Computed values

Compound, Symmetry, System, Theory, Remark, Result
Ge5Si, Imm2, "(100) surface, 6.0 Å film, hydrogen-capped", PET-OMAD-S (machine-learned potential), -, γ (relative to bulk and molecular H2) 0.289 J/m²
ordered In0.5Ga0.5Se, "R3m, #160", "nanosheet, 4-layer stack", DFT-LDA, doubtful, conduction band minimum below the vacuum level 5.24 eV
(11-20)-oriented lanthanum copper oxysulfide surface, "P-6m2, #187", 6.0 Å slab, HSE, -, ionisation energy 4.38 eV
Cd6S5Se, P1, -, DFT-LDA, -, harmonic mean of the directional hole effective masses 0.275 m_e
GeSb2SeTe3, "R3m, #160", "nanosheet, 1 layer thick", HSE, "doubtful: the step to a band edge, which was taken from another method's bands, may not hold here", ionisation energy 5.24 eV
YCI, "C2/m, #12", "nanosheet, 1 layer thick", PBE+D3(BJ), -, workfunction 4.36 eV
ordered Sn0.25Si0.75, "R3m, #160", "neutral copper interstitial defect (Cu_i), silicon-rich, 28 atoms/cell", DFT-LDA, doubtful: it includes the strain energy of another functional's geometry, formation energy E_f 1.31 eV
MoSSe, "P-3m1, #164", "nanosheet, 1 layer thick", PET-MAD-S 1.6+D3(BJ) (machine-learned potential), -, formation energy from the elements -0.82 eV/atom